First-principles data

orthorhombic TiPdGe (Pnma, orthorhombic)
functional: DFT (r2SCAN)
bulk modulus: 165 GPa

rhombohedral Ba₂PdTe (R3̄m, rhombohedral)
functional: rMS-RPBEl
energy of formation: -1.1 eV/atom

tetragonal OsPd₈ (I4/mmm, tetragonal)
functional: DFT (PBEsol)
lowest optical phonon at the zone centre (negative if imaginary): 113.9 cm⁻¹

monoclinic ZrTaSn₂Se₈ (P2/m, monoclinic)
functional: HSE06+D3(BJ)
remark: doubtful: it includes the strain energy of another functional's geometry
energy of formation: -0.8 eV/atom

hexagonal MgPtGa (P6₃/mmc, hexagonal)
functional: MACE-MPA-0 (machine-learned potential)
volume: 17 Å³/atom

InGaSSe, freestanding sheet, biaxially strained in plane by -0.75%
functional: HSE06@PBE
calculated band gap: 2.5 eV

monoclinic Ta₂Nb₇ (C2/m, monoclinic)
functional: r2SCAN+rVV10
volume: 18 Å³/atom

monoclinic Au₈Zn₂Tl (C2/m, monoclinic)
functional: hybrid DFT (HSE06)
density of states within about 0.4 eV of the Fermi level: 0.229 states/eV per atom

tetragonal Sr₂Zn₃Ga₄Sn (P4̄m2, tetragonal)
functional: AM05
remark: doubtful: it includes the strain energy of another functional's geometry
energy of formation: -0.4 eV/atom

pyrochlore Lu₂Pt₂O₇, under biaxial strain of -3.6% in the (111) plane
functional: DFT (r2SCAN)
hole mass (harmonic mean over directions): 1.447 m_e
median energy of the optical transitions: 6.063 eV
energy relative to the unstrained cell: 41.67 meV/atom
mean in-plane stress, positive in tension: -15.68 GPa

orthorhombic TaWV₂S₈ (Pmm2, orthorhombic), AFM stacking of FM (010) layers
functional: HSE06+D3(BJ)
calculated band gap: 0.0 eV

monoclinic AuSn₄InSb₄ (P2, monoclinic), -1.5% uniaxial strain parallel to [001]
functional: rev-vdW-DF2
remark: doubtful
density of states within about 0.2 eV of the Fermi level: 0.485 states/eV per atom

kyanite (Al2SiO5) (P-1), -1% biaxial strain in the (001) plane
functional: DFT (r2SCAN)
remark: doubtful: a label or description may not fit the structure that was computed
shortest distance from Al to its first shell of neighbours: 1.825 Å
longest distance from Al to its first shell of neighbours: 1.981 Å
strain normal to the (001) plane: 0.578 %

trigonal Ca₃Mg₂Au₂P₄ (P3̄m1, trigonal), [0001]–[11̄00] shear strain: +1.2%
functional: DFT (r2SCAN)
calculated band gap: 0.0 eV

orthorhombic Fr₃RbBrCl₃ (Amm2, orthorhombic)
functional: mBEEF
energy of formation: -2.2 eV/atom

tetragonal TaNbCo₄Mo₂ (P4̄m2, tetragonal), under biaxial strain of +1.5% in the (001) plane
functional: PET-OMat-S (machine-learned potential)
energy relative to the unstrained cell: 3.275 meV/atom
mean in-plane stress, positive in tension: 2.643 GPa

tetragonal HgPbSe₂ (P4̄m2, tetragonal), lattice fixed to that of CdHgSe₂
functional: TM
calculated smallest direct gap: 0.626 eV

orthorhombic ScY₂Ga₂N₅ (Imm2, orthorhombic)
functional: PET-OMAD-S (machine-learned potential)
volume: 14 Å³/atom

orthorhombic Ba₅Mg (Cmmm, orthorhombic)
functional: hybrid DFT (HSE06)
energy of formation: 0.0 eV/atom

Rb4HfSe4 (I-42m), +1.5% biaxial strain in the (001) plane
functional: MACE-MPA-0 (machine-learned potential)
volume: 52 Å³/atom

orthorhombic SrAsF (Cmcm, orthorhombic)
functional: DFT (r2SCAN)
volume: 21 Å³/atom

CaH2 (P42/mnm)
functional: B3PW91
calculated smallest direct gap: 4.496 eV
median energy of the optical transitions: 8.471 eV

rhombohedral BaAl₂HfO₆ (R3̄, rhombohedral)
functional: revTPSS
median energy of the optical transitions: 10.32 eV

trigonal SnPt₃S₄Se₄ (P3m1, trigonal), at 0.5 gigapascals
functional: r2SCAN+D3(BJ)
volume: 21 Å³/atom